{"formula": "antiperovskite NiFe3N", "xc": "PBEsol", "λ_ep (minority spin)": 1.34, "minority-spin transport electron-phonon coupling constant": 1.30}